Compound & Symmetry & System & Functional & Result \\
\hline
RuCu$_{7}$ & Fm$\bar{3}$m, cubic & - & WC & density of states within about 0.2 eV of the Fermi energy 0.697 states/eV per atom \\
La6P2Se3S & C2 & - & r²SCAN & ρ$_{calc}$ 5.800 g/cm^3; mean NN distance 2.978 Å; lattice parameter a 7.406 Å; lattice constant b 12.89 Å; unit-cell edge length c 7.409 Å; lattice angle β of the conventional cell 109.5 deg \\
W$_{3}$Te & Pm$\bar{3}$n, cubic & - & MS-PBEl & atomic volume 16.8 Å³/atom \\
KAgO$_{2}$ & C2/c, monoclinic & +1.5% biaxial strain in the (001) plane, other dimensions held & GGA-PBEsol & static relative permittivity 6.6 \\